First-principles data

Formula & Space group & Case & Method & Remark & Ballistic conductance per width (Fermi level shifted by -0.2 eV) [G₀/nm] & Ballistic conductance per width (Fermi level shifted by -0.1 eV) [G₀/nm] & Ballistic conductance per width (Fermi level shifted by +0.1 eV) [G₀/nm] & Ballistic conductance per width (Fermi level shifted by +0.2 eV) [G₀/nm] \\
\hline
AlIr & #221 & free-standing (110) slab, 1.06 nm thick,, 5 ML, T = 300 K, I ∥ [001] & r2SCAN & not checked against measurements & 11.5 & 11.2 & 9.98 & 9.24 \\